We ran r²SCAN+rVV10 on NbOBr3 [P-421m] and found that its V/N is 26.0 Å^3/atom. When CdLa3LiO6 [R-3c] is calculated with r²SCAN0, the calculated minimum direct band gap is 5.65 eV, the ρ is 7.13 g/cc and the energy relative to the most stable decomposition products is 13 meV per atom. When NiMg3Si4P8 [C2] is calculated with r2SCAN meta-GGA (remark: the magnetic order is undecided), the magnetic moment per atom is 0.12 Bohr magnetons per atom. When CsAlTiO4 [Pna21] is calculated with r2SCAN meta-GGA, the stabilisation energy of the self-trapped hole relative to the delocalised hole is 0.67 eV and the separation between the STH level and the top of the valence band is 1.72 eV. We ran HSE06 hybrid DFT on BaCaNF [Pmmn] and found that its calculated band-gap energy is 2.30 eV. When AlZnLa3S7 [P63] is calculated with HSE06 hybrid DFT, the calculated band-gap energy is 3.26 eV. We ran HSE06 hybrid DFT on LuAuS2 [R-3m] and found that its calculated minimum direct band gap is 3.67 eV, its ρ is 7.06 g/cc and its energy relative to the most stable decomposition products is 17 meV per atom. We ran r2SCAN meta-GGA on KIrO4 [I41/a] and found that its modulus of elasticity in shear is 10 GPa and its Young's modulus (Y) is 27 GPa.